Computed values

With r²SCAN+U+rVV10, we obtain for Rb2MnGeI6 (space group P1) an abs(C_Q) for Ge of 42.8 MHz and a highest ν_NQR(Ge) of 7.03 MHz.
Calculations on CdCuCsS2 (space group Cmme, no. 67) with r²SCAN+rVV10 yield an abs(C_Q) for S of 3.14 MHz and a highest ν_NQR(S) of 1.62 MHz.